HISS predicts that a Si vacancy with added 3 H near the interface of Si3N4 on Si(001) (1.2 Å into the Si from interface 1) (remark: one site in one model; includes a wider rearrangement of the stack; the carrier is trapped on other atoms nearby; not checked against measurements) has a binding energy (positive if bound) relative to 3 free H atoms (charge -1 before and after) of 8.37 eV, a binding energy (positive if bound) relative to 3 free H atoms (Fermi level at mid-gap of Si) of 8.78 eV and a binding energy (positive if bound) relative to 3 free H atoms (Fermi level at the CBM of Si) of 8.32 eV.